Simulation summary

Ba₂CaRuFe₂O₉ (space group P3̄m1, No. 164) was studied in r²SCAN+SOC, where its mean density of states in a window of roughly ±0.4 eV centred on EF equals 0.190 states/eV per atom, its max. atomic spin moment ms equals 3.678 μB and its largest orbital moment magnitude on any atom equals 0.018 μB.

The (100) surface of Cd2SeTe (space group P4/nmm) (6.2 Å film) was studied in vdW-DF3-opt2, where its vacuum work function equals 5.14 eV.

Within HSEsol, a Cd substitutional on Al (next to 11 Mo and 1 Nb) in NbMo₁₁Al₄ (space group Amm2, No. 38) (site fraction 1/8) is found to have a mean density of states in a window of roughly ±0.4 eV centred on EF of 0.295 states/eV per atom.

Ba2CdAsP (space group Ima2) was studied in PBEsol+D3(BJ) (remark: doubtful: it includes the strain energy of another functional's geometry), where its ΔEf equals -0.95 eV atom⁻¹.

Within GGA-PBEsol, Ga substituting for Si (6-fold site) in Hf2Ni12Si7 (space group P-3) (1 in 14) is found to have a ΔE_sub of 0.37 eV.

Sc₂Ag₃ (space group I4/mmm, No. 139) was studied in r²SCAN, where its mean density of states in a window of roughly ±0.4 eV centred on EF equals 0.636 states/eV per atom, its G_Hill equals 31.53 GPa, its Young's modulus (Voigt–Reuss–Hill average) equals 85.01 GPa, its C11 equals 111.3 GPa, its C12 equals 93.05 GPa and its C13 equals 75.74 GPa.

Within HSE, the (112̄0) surface of CsCaSbBr₆ (space group P312, No. 149) (14.7 Å slab) is found to have a calculated minimum vertical band gap of 3.805 eV.

Within HISS, the (10-10) surface of Ca3PdGa3Ge2 (space group P-62m) (6.0 Å film) (remark: doubtful: it includes the strain energy of another functional's geometry) is found to have a surface energy σ of 1.10 J m⁻².

Ta16AgAu (space group C2/m) was studied in GGA-PBEsol, where its longitudinal sound velocity vl (polycrystalline) equals 4.220 km s⁻¹, its polycrystalline transverse sound velocity equals 2.036 km s⁻¹ and its θD from the mean sound velocity equals 262.2 K.

Within HSE, the (0 0 1) surface of potassium trichloride (space group P1̄, No. 2) (7.6 Å slab) is found to have a calculated Eg of 4.39 eV.

Within r²SCAN+SOC, a neutral Ir-on-Al antisite in Zr3IrCoNiAl3 (space group P3) (27-atom cell, from the pure elements) (remark: doubtful: it includes the strain energy of another functional's geometry) is found to have an E_f of 0.58 eV.

Within HSE, an In substitutional on Si in Co₂HfSi₂ (space group I4/mmm, No. 139) (site fraction 1/10) is found to have a ΔE_sub of 3.30 eV.

Within SG4, the (1 0 0) surface of YCo₂Ge₂ (space group P4/nmm, No. 129) (8.0 Å slab) is found to have a vacuum work function of 4.05 eV.

Within GGA-PBEsol, La₄InTe₃ (space group I4/mmm, No. 139) is found to have a mean density of states in a window of roughly ±0.2 eV centred on EF of 0.452 states/eV per atom, a G_Hill of 27.29 GPa, a Young's modulus (Voigt–Reuss–Hill average) of 70.64 GPa, a C11 of 147.9 GPa, a C12 of 13.48 GPa and a C13 of 11.63 GPa.

The (1 0 0) surface of MgCd₂Se₃ (space group C2/m, No. 12) (11.8 Å slab) was studied in DFT-LDA (remark: doubtful: it includes the strain energy of another functional's geometry), where its surface energy σ equals 0.70 J m⁻².

ZnPb4Se4Te (space group I4mm) was studied in PET-OMAD-S (machine-learned potential), where its cell volume per atom equals 27.9 Å³ per atom.